DFT results

At the DFT (PBEsol) level, the band of the bend of SiH bonded to Ge and two Si (2 modes per cell) at the reacting site after the step SiH2Cl2(g) → SiHCl2* + H* (at the two atoms of one dimer (bare Si and bare Ge)) on clean Si(001)-2×1 (2.4 nm² cell) (remark: not checked against measurements; the product may have lower forms; rough, from few k-points) shows an in-plane infrared intensity I_x + I_y per cell of 550 km/mol.